Calculated properties

At the r2SCAN meta-GGA level, La substituting for Ru in cubic ruthenium silicide (RuSi) (No. 221) shows a Bader charge of La of 0.82 e, a magnetic moment of La of 0 μB, a relaxation volume of 22.1 Å³, a shortest La-Si distance of 2.65 Å and a shortest La-Ru distance of 2.80 Å.